HSE06 hybrid DFT predicts that a sheet of VOCl has a maximum local spin moment of 1.880 μB.
SevenNet-0 (machine-learned potential) gives CSi3 (P3m1) (-0.5% biaxial strain in the (0001) plane) a strain energy per atom of 0.240 meV/atom and a mean biaxial stress (tension positive) of -0.526 GPa.
DFT (PBEsol) predicts that SrCaW2O6 (P4/mmm) has a density of states within about 0.2 eV of the Fermi energy of 0.308 states/eV per atom.
WC predicts that NaBi2 (Fd-3m) (remark: doubtful: the k-mesh, or the interpolation on it, may be too coarse) has a density of states within about 0.2 eV of the Fermi energy of 0.628 states/eV per atom.
PET-OMAD-S (machine-learned potential) predicts that TlBPAs (R3m) (-3% biaxial strain parallel to (11-20)) has a strain energy per atom of 16.41 meV/atom and a mean biaxial stress (tension positive) of -4.471 GPa.
r2SCAN meta-GGA gives siegenite (CoNi2S4) (+2% biaxial strain parallel to (100)) a volume of 14.8 Å^3/atom.
GFN1-xTB (tight binding) predicts that Mo2S3Se (P-6m2) (P-6m2-ordered, unlike-pair fraction 20%) (remark: doubtful: it relaxed to a cell whose proportions differ from the given one's by over 8%) has an energy difference ΔE with respect to the P3m1 ordered configuration of 2.298 meV/atom.
RPBE gives Mn6AgZnN2 (P4/mmm) (uniaxial strain ε = +2% along [110]) a density of states within about 0.2 eV of the Fermi energy of 0.809 states/eV per atom, a degree of spin polarisation around EF of -4.53 % and a maximum local spin moment of 3.035 μB.
PBE+D3(BJ) gives Ge2S3Se (P3m1) a calculated density of 4.438 g/cm3, a mean distance to the closest neighbouring atom of 2.446 Å, a cell length a of 3.455 Å, a length of lattice vector c of 11.59 Å and a mean bond length between the Ge site and its 6 nearest neighbours of 2.455 Å.
In the lab, InN (P63mc) shows a = 3.548 Å (wurtzite, 298 K) and a density of 6.88 g/cm³. DFT (PBE) predicts that wurtzite InN (P63mc) has a cell length a of 3.583 Å, a length of lattice vector c of 5.793 Å, a calculated density of 6.643 g/cm3 and a mean distance to the closest neighbouring atom of 2.185 Å.
DFT (PBE) predicts that PdIr3GeSi (Pmma) (lattice parameters set to PdNi3GeSi values) has a mean distance to the closest neighbouring atom of 2.400 Å and an average distance from the Ir site to its first coordination shell of 2.619 Å.
Experimentally, KTaO3 (Pm-3m) has a highest zone-centre phonon of 838 cm⁻¹ (cubic perovskite, 232 K, infrared reflectance). DFT (PBEsol) predicts that cubic KTaO3 (remark: without LO-TO splitting) has an ω_max(Γ) of 532 cm-1.